DFT results

compound  system  method  remark  min. Hf-O bond distance [Å]  longest Hf–O bond length [Å]  Hf–H bond length [Å]  substrate–adsorbate bond distance d(Hf–C) [Å]
hydroxylated monoclinic HfO2(-111), with 2.3 terminal OH and 2.3 bridging OH per nm²  surface Hf atom (bonded to 6 O and H, and to C of the adsorbate; 1.8 Å below the adsorbate-free surface's top heavy atom) beside the adsorbed product of the step O-H* + Hf(MeCp)2Me(OMe) → O-Hf(MeCp)Me(OMe)* + MeCpH, coverage 0.76 per nm²  r2SCAN+rVV10  the product may have lower forms  2.04  2.25  2.26  2.65